Computed values

wurtzite gallium mononitride, substitutional K impurity at the Ga site, charge -1, spin 1/2, about Cs symmetry, nucleus: K with 5 N at 2.33 to 3.12 Å, part of the defect, 2.33 Å from the atom with the most spin
functional: r²SCAN on HSE06 geometries
³⁹K nuclear quadrupole coupling constant (NQCC), eQV_zz/h: 4.50 MHz
∫(ρ↑ − ρ↓) dV over the atom's Voronoi cell: 0.042 electrons

alpha-quartz silicon(IV) oxide [P3$_{2}$21], substitutional Al impurity at the Si site adjacent to a K interstitial, charge +1, spin 1/2, about C1 symmetry, nucleus: K with 8 O at 2.42 to 3.09 Å, part of the defect, 3.24 Å from the atom with the most spin
functional: DFT-HSE06
remark: HSE06, which gave the structure, may spread the hole too far
³⁹K nuclear quadrupole coupling constant (NQCC), eQV_zz/h: -5.95 MHz
η$_{Q}$: 0.29
∫(ρ↑ − ρ↓) dV over the atom's Voronoi cell: -0.001 electrons